Simulation summary

platinum ditelluride (P-3m1, No. 164) | vdW-DF3-opt2 | sliding energy barrier 11.85 meV Å⁻² | interlayer sliding barrier (at the harder gap if there are two) 11.85 meV Å⁻²